DFT results

We ran HSE06 hybrid DFT on Ru(Ir) in tetragonal Cs3IrO4 (I4/mmm) (1/4 substitution) (remark: doubtful: it includes the strain energy of another functional's geometry) and found that its substitution energy E_sub is -0.18 eV.
We ran vdW-DF3-opt1 on the trigonal Sr3SSe2(11-20) surface (P-3m1) (10.8 Å thick film) and found that its IP is 4.24 eV.
We ran r2SCAN meta-GGA on the tetragonal SrCo2GeP(100) surface (I4mm) (3.8 Å thick film) and found that its E_vac − EF is 4.35 eV.
When the Sr2LuNbO6 double perovskite(010) surface (8.7 Å thick film) is calculated with HISS, the calculated min. direct gap is 5.171 eV.